Simulation summary

[r²SCAN] low-density a-InGaZnO₄ model with ρ = 4.75 g·cm⁻³, Zn atom (bonded to 3 O; to 4 O without the defect; 2.95 Å from the defect) at an O vacancy holding two H (charge 0; as two H on metals; the missing O was bonded to 1 In and 3 Zn; nearest metals Zn at 1.9 Å, In at 2.0 Å, Zn at 2.1 Å, Zn at 2.9 Å and Zn at 3.1 Å) (remark: not checked against measurements; a learned potential made the glass; with the core hole its sign may differ): initial-state Zn 1s binding-energy shift (relative to its element's mean in the defect-free film) = 0.97 eV, initial-state Zn 1s binding-energy shift (relative to the same atom without the defect) = 0.34 eV